First-principles data

We ran DFT-r2SCAN on Ru (Fm-3m) (in shear on (111) along [1-10], other stresses relaxed) and found that its Ru–Ru distance for the most elongated Ru–Ru neighbor pair under 0% shear strain is 2.676 angstrom, its Ru–Ru distance for the most elongated Ru–Ru neighbor pair under 1.4% shear strain is 2.690 angstrom, its Ru–Ru distance for the most elongated Ru–Ru neighbor pair under 3.5% shear strain is 2.713 angstrom and its Ru–Ru distance for the most elongated Ru–Ru neighbor pair under 7% shear strain is 2.753 angstrom.